Calculated properties

Q: What does r²SCAN+rVV10 give for VMo5 (Cmmm)?
A: The density of states within about 0.2 eV of the Fermi level is 0.497 states/eV per atom.

Task: estimate the mBEEF result for MgTaCu2 (P4/mmm).
Answer: volume 14.7 Å³ per atom

Q: What does HSEsol give for 1T-ZrS2 (P-3m1)?
A: The computed band gap is 1.58 eV.
Experimentally, it has a band gap of 1.68 eV (n-type).

Task: estimate the HSE06 result for CsRb2NbSe3Te (Cm).
Answer: volume 40.7 Å³ per atom

Task: estimate the r2SCAN result for aluminum phosphide (P42/mnm) (remark: without LO-TO splitting).
Answer: highest zone-center phonon 468 cm⁻¹

Q: What does PBEsol give for Ba2Ag2SeTeCl2 (P4mm)?
A: The formation energy is -1.49 eV per atom.

Task: estimate the PBEsol result for Zr7Mo (P4/mmm) (on the lattice of Ta7Mo).
Answer: mean distance to the nearest neighbour 2.799 Å and mean distance from the Zr site to its first shell of neighbours 2.959 Å

Task: estimate the PBEsol result for BaCu2Sn2 (C2/m) (remark: without LO-TO splitting).
Answer: highest zone-center phonon 202 cm⁻¹

Q: What does LAK give for GaAl3N4 (P-43m) (biaxially strained by +0.75% in the (001) plane)?
A: The volume is 10.9 Å³ per atom.

Q: What does PBEsol give for MgAu6In (P-6m2)?
A: The phonon-limited resistivity at 300 K is 8.9 μΩ cm.

Task: estimate the LDA result for ScAlGe (P21/m).
Answer: density of states within about 0.4 eV of the Fermi level 0.343 states/eV per atom

Task: estimate the r2SCAN result for Tl2SCl6 (Fm-3m).
Answer: electron effective mass 0.55 electron masses

Task: estimate the MACE-MPA-0 (machine-learned potential) result for TaZn6Al (P4/mmm).
Answer: bulk modulus 99 GPa

Task: estimate the SevenNet-l3i5 (machine-learned potential) result for GaAl3BP5 (R3m).
Answer: bulk modulus 79 GPa

Task: estimate the HISS result for InGa3N3As (Cm) (biaxially strained by +2% in the (010) plane).
Answer: volume 14.8 Å³ per atom

Task: estimate the PET-OMAD-S (machine-learned potential) result for Mg3MoP4 (Pmn21).
Answer: bulk modulus 58 GPa

Task: estimate the HSE06 result for Li3NbV2Co3Al3 (Imm2).
Answer: density 5.484 g/cm³, mean distance to the nearest neighbour 2.452 Å, lattice constant a 4.074 Å, lattice constant b 12.21 Å, lattice constant c 5.764 Å and mean distance from Nb to its 8 nearest neighbours 2.536 Å

Q: What does PBEsol give for TaRhNi2 (P4/mmm)?
A: The density of states within about 0.2 eV of the Fermi level is 0.333 states/eV per atom, the mean Fermi velocity is 2.589 10⁵ m/s, the shear modulus (Hill average) is 127.7 GPa, the Young's modulus (Hill average) is 329.2 GPa, the elastic constant C11 is 394.0 GPa and the elastic constant C12 is 215.9 GPa.

Q: What does PET-OMat-S (machine-learned potential) give for Al5PAs3Sb (R3m)?
A: The lowest optical phonon at the zone centre (negative if imaginary) is 44.09 cm⁻¹, the mean lattice thermal conductivity at 300 K is 25.55 W/(m K), the lattice thermal conductivity across the c axis at 300 K is 31.83 W/(m K) and the mean lattice thermal conductivity at 300 K with a single isotope of each element is 25.71 W/(m K).

Task: estimate the HSE06 result for Co4SnGe7 (P-43m).
Answer: volume 15.0 Å³ per atom

Q: What does PBEsol give for Zr2CrMn2Fe (C2/m) (remark: doubtful)?
A: The volume is 14.0 Å³ per atom.

Task: estimate the rev-vdW-DF2 result for TiWAl (P63/mmc).
Answer: density of states within about 0.2 eV of the Fermi level 0.558 states/eV per atom

Task: estimate the PBEsol result for Zn2SSe (I-42d) (biaxially strained by -0.5% in the (110) plane).
Answer: lowest optical phonon at the zone centre (negative if imaginary) 75.31 cm⁻¹

Task: estimate the r2SCAN result for ScTaC2 (R3m).
Answer: formation energy -0.47 eV per atom

Q: What does PBEsol give for cubic antiperovskite Ca3SnO (biaxially strained by +0.75% in the (111) plane)?
A: The energy relative to the unstrained cell is 1.106 meV/atom and the mean in-plane stress, positive in tension is 1.072 GPa.

Task: estimate the MACE-MPA-0 (machine-learned potential) result for La5YAu4Cd2 (I4mm) (remark: without LO-TO splitting).
Answer: highest zone-center phonon 117 cm⁻¹

Task: estimate the HSE06 result for NaHHfF6 (P1).
Answer: computed band gap 9.30 eV

Task: estimate the r2SCAN result for InNiBi (F-43m).
Answer: density of states within about 0.2 eV of the Fermi level 0.394 states/eV per atom, mean Fermi velocity 7.799 10⁵ m/s, shear modulus (Hill average) 28.84 GPa, Young's modulus (Hill average) 77.44 GPa, elastic constant C11 140.1 GPa and elastic constant C12 53.06 GPa

Task: estimate the SevenNet-0 (machine-learned potential) result for SnSbO2I (I4mm).
Answer: volume 22.4 Å³ per atom

Q: What does PBEsol+DMFT give for Ni3AuSn2 (P6/mmm)?
A: The largest lasting moment of a d shell in the paramagnet is 0.097 μB, the largest instantaneous moment of a d shell is 0.972 μB and the mass enhancement of the quasiparticles is 1.407.

Task: estimate the PET-OMAD-S (machine-learned potential) result for Sn4Ge3Pb3 (R3m).
Answer: formation energy 0.15 eV per atom

Q: What does MS-PBEl give for CaHg2ZnS4 (P3m1) (remark: doubtful: it includes the strain energy of another functional's geometry)?
A: The formation energy is -0.64 eV per atom.